Calculated properties

formula, symmetry, system, functional, remark, result
hexagonal Y2O2S, P-3m1, Y_{i}, r2SCAN with HSE06 band edges, -, acceptor level (-1/0) below Ec 0.17 eV; double acceptor level (-2/-1) above Ev 4.13 eV; double acceptor level (-2/-1) below Ec 0.01 eV
AuZn13, C2/m, Au-197 Mossbauer data, r2SCAN meta-GGA, -, ΔEQ(Au) -0.37 mm/s; electric field gradient Vzz at Au -3.46 ×10²¹ V/m²; asymmetry parameter of the electric field gradient at Au 0.30
FeVSe3, P2_1, -, r2SCAN+rVV10, -, calculated lowest direct bandgap 0.45 eV
Ca2AuTe, Cmcm, -, r2SCAN+rVV10, -, electric field gradient Vzz at Au 12.3 ×10²¹ V/m²; asymmetry parameter of the electric field gradient at Au 0.84; Au quadrupolar coupling constant CQ (absolute value) 163 MHz; maximum gold nuclear quadrupole resonance (NQR) frequency 90.4 MHz
P-62m CaP(10-10) on Pnma CsPbBr3(010), -, -, r2SCAN+rVV10 with HSE06 band edges, this method missed its lab check, conduction-band edge of CaP above that of CsPbBr3 0.05 eV
RhIrPt, P4/nmm, Ir-193 Mossbauer data, r2SCAN meta-GGA, -, ΔEQ(Ir) -0.21 mm/s; electric field gradient Vzz at Ir -1.34 ×10²¹ V/m²; asymmetry parameter of the electric field gradient at Ir 0.00
Ba2AgSi, R3m, -, r2SCAN+rVV10, -, volume per atom 40 A^3/atom
Sc2VO4(AsO4), I-4m2, -, r2SCAN meta-GGA, -, "O c-axis RMS displacement at 298 K 0.083 angstrom; u_rms,⊥c(O, 298 K) 0.093 angstrom"
LaMn2Ir3, P6/mmm, -, r2SCAN meta-GGA, -, hull distance 55 meV atom⁻¹
PdPt2Au, R-3m, -, r2SCAN meta-GGA, -, electric field gradient Vzz at Pd 0.32 ×10²¹ V/m²; Pd quadrupolar coupling constant CQ (absolute value) 5.08 MHz; maximum palladium nuclear quadrupole resonance (NQR) frequency 1.53 MHz; electric field gradient Vzz at Pt -5.34 ×10²¹ V/m²; asymmetry parameter of the electric field gradient at Pt 0.00
NaLa(CO3)2, Pmc2_1, for T = 300 K, r2SCAN meta-GGA, -, a-axis phonon thermal conductivity κph 2.1 W/mK; κph ∥ b 1.6 W/mK; κ_lat (c axis) 2.2 W/mK
Gd3Pt2Tl3, P-62m, -, r2SCAN meta-GGA, -, electric field gradient Vzz at Pt 24.7 ×10²¹ V/m²; asymmetry parameter of the electric field gradient at Pt 0.01
SrIrAl11, C2/m, -, r2SCAN meta-GGA, -, electric field gradient Vzz at Ir 2.48 ×10²¹ V/m²; asymmetry parameter of the electric field gradient at Ir 0.01
C10H10AuN2O2S8, P2_1/c, Au-197 Mossbauer data, r2SCAN+rVV10, -, ΔEQ(Au) 1.65 mm/s; electric field gradient Vzz at Au 14.6 ×10²¹ V/m²; asymmetry parameter of the electric field gradient at Au 0.61
Ca2La3Mg2, Cmmm, -, r2SCAN meta-GGA, -, density of states at the Fermi energy 1.04 per eV per atom; unrenormalised electronic heat capacity coefficient 17.08 mJ/(mol K²)
U4RuPt, P1, -, r2SCAN meta-GGA, -, electric field gradient Vzz at Pt 18.1 ×10²¹ V/m²; asymmetry parameter of the electric field gradient at Pt 0.46
MgIr3B2, P6/mmm, -, r2SCAN meta-GGA, -, electric field gradient Vzz at Ir 12.6 ×10²¹ V/m²; asymmetry parameter of the electric field gradient at Ir 0.39
MgNi2Ir, Cmmm, -, r2SCAN meta-GGA, -, electric field gradient Vzz at Ir 1.32 ×10²¹ V/m²; asymmetry parameter of the electric field gradient at Ir 0.71; Ir quadrupolar coupling constant CQ (absolute value) 26.0 MHz; maximum iridium nuclear quadrupole resonance (NQR) frequency 14.1 MHz
Lu5Ru2O12, C2/m, -, HSE06 hybrid DFT, -, calculated band-gap energy 1.4 eV
Sr2Ir3Ge, R-3m, -, r2SCAN meta-GGA, -, electric field gradient Vzz at Ir -18.8 ×10²¹ V/m²; asymmetry parameter of the electric field gradient at Ir 0.20
Rb2AuH, Cmcm, -, r2SCAN+rVV10, -, electric field gradient Vzz at Au 19.6 ×10²¹ V/m²; asymmetry parameter of the electric field gradient at Au 0.23; Au quadrupolar coupling constant CQ (absolute value) 259 MHz; maximum gold nuclear quadrupole resonance (NQR) frequency 131 MHz
Ba6MgIn2, C2/m, -, r2SCAN meta-GGA, -, In quadrupolar coupling constant CQ (absolute value) 95.3 MHz; maximum indium nuclear quadrupole resonance (NQR) frequency 15.6 MHz
Ca8AuBi5, I-4, -, r2SCAN+rVV10, -, electric field gradient Vzz at Au -4.63 ×10²¹ V/m²; asymmetry parameter of the electric field gradient at Au 0.00; Au quadrupolar coupling constant CQ (absolute value) 61.3 MHz; maximum gold nuclear quadrupole resonance (NQR) frequency 30.6 MHz
TiO2(B), C2/m, "F on O's site, site 4i at 0.13 0 0.5", DD-RSH-CAM, further charges may be stable, donor level (0/+1) below Ec 1.34 eV
Zr2Fe3Ir, R-3m, Ir-193 Mossbauer data, r2SCAN meta-GGA, -, ΔEQ(Ir) -3.05 mm/s; electric field gradient Vzz at Ir -19.8 ×10²¹ V/m²; asymmetry parameter of the electric field gradient at Ir 0.00
Li8N2Se, I41md, "O on N's site, in the growth that favours it most", r2SCAN with HSE06 band edges, further charges may be stable, formation energy in the +1 charge state with the Fermi level at the valence band maximum -1.05 eV
CaYCuAu, Amm2, Au-197 Mossbauer data, r2SCAN meta-GGA, -, ΔEQ(Au) 1.76 mm/s; electric field gradient Vzz at Au 16.6 ×10²¹ V/m²; asymmetry parameter of the electric field gradient at Au 0.00
RbAg2SbS4, P3221, on the r2SCAN+rVV10 structure, "G0W0 and the Wannier-Mott model, for the lowest exciton, which may be dark or indirect", "estimated for the indirect exciton, with the direct one at 2.17 eV, and with the binding by the Wannier–Mott model", calculated optical gap E_opt 2.04 eV
NiPt3, Pmmn, -, r2SCAN + SOC, -, orbital moment μL of Ni for b-axis magnetisation 0.015 μB; nickel orbital moment m_orb for S ∥ c 0.015 μB
Ti3Nb on amorphous SiO2, -, -, r2SCAN meta-GGA, a learned potential made the glass; the effective work function missed its lab check, unrelaxed work of adhesion 3.095 J/m2
hexagonal CrH, -, -, r2SCAN+D3, -, isotropic Poisson ratio ν 0.111
ordered GeTe0.875Se0.125, R3m, "V_{Ge}, 9b site (0.16, 0.84, 0.83), under growth conditions most favorable to the defect", r2SCAN+rVV10 with HSE06 band edges, -, defect formation energy E^f for a mid-gap Fermi level -0.57 eV